Calculated properties

1. YbMn2Ge2(100) surface in I4/mmm, no. 139, 3.9 Å film: DFT (r2SCAN) electron work function 4.16 eV
2. Pd3Ag2Sn in P2/m, (001) surface, 20.8 Å film: DFT (PBEsol) electron work function 4.80 eV
3. SrPd2InSn, (100) film, about 9 Å thick (on the ordered crystal's own axes), with Ge for the outermost Sn: DFT (r2SCAN) electron work function 3.69 eV
4. FeB-type hafnium monosilicide(001) surface, 5.2 Å film: rev-vdW-DF2 electron work function 4.38 eV
5. Nb3Ga2C(001) surface in P4132, no. 213, 3.5 Å film: SOGGA electron work function 3.83 eV
6. TiNi2Al5(100) surface in I4/mmm, no. 139, 3.9 Å film: hybrid DFT (HSE06) electron work function 4.41 eV
7. ScTaGa(100) surface in P4/nmm, no. 129, 9.7 Å film: DFT (PBEsol) electron work function 3.68 eV
8. V3PtN(100) surface in C2/m, no. 12, 13.2 Å film: HSE03 electron work function 4.88 eV
9. La3Ir(100) surface in Pnma, no. 62, 3.7 Å film: hybrid DFT (HSE06) electron work function 2.54 eV
10. SrMgZn2Si2(11-20) surface in P-3m1, no. 164, 8.4 Å film: DFT (r2SCAN) electron work function 3.35 eV
11. Ti4Fe in I4/m, (100) surface, 10.6 Å film: r²SCAN+rVV10 electron work function 3.86 eV
12. Hf4Se, (100)-oriented slab, about 8 Å thick, with Sn for the outermost Hf: N12 electron work function 4.10 eV
13. Zr2IrPtSi2(100) surface in Pmn21, no. 31, 5.8 Å film: r²SCAN+rVV10+SOC electron work function 4.46 eV
14. Ti4AlC2S(11-20) surface in P-6m2, no. 187, 7.8 Å film: HISS electron work function 3.28 eV
15. Ru5Ni3 in P3m1, (11-20) surface, 5.3 Å film: DFT (PBEsol) electron work function 4.55 eV
16. Au3Ag2In(100) surface in Pmmn, no. 59, 9.6 Å film: hybrid DFT (HSE06) electron work function 4.74 eV
17. Ba2Ag6As5 in I4/mmm, (101) surface, 13.4 Å film: BEEF-vdW electron work function 4.32 eV
18. NbV4Pt5 in P4/mmm, (110) surface, 7.6 Å film: r²SCAN+SOC electron work function 4.74 eV
19. Ca2AgIn, (100)-oriented slab, about 10 Å thick ({110} on the underlying cubic axes): DFT (r2SCAN) electron work function 3.12 eV
20. NaCu4S4(11-20) surface in P-3m1, no. 164, 3.8 Å film: DFT (PBEsol) electron work function 4.24 eV
21. CaNi4Sb2(001) surface in P42/mnm, no. 136, 9.8 Å film: hybrid DFT (HSE06) electron work function 4.19 eV
22. VPdS2 in P-6m2, (11-20) surface, 4.6 Å film: DFT-LDA electron work function 4.94 eV
23. Mg5ZnGa6(001) surface in Immm, no. 71, 19.0 Å film: DFT (PBEsol) electron work function 3.87 eV
24. Hf2NbC3(001) surface in I4/mmm, no. 139, 13.6 Å film: DFT (r2SCAN) electron work function 3.47 eV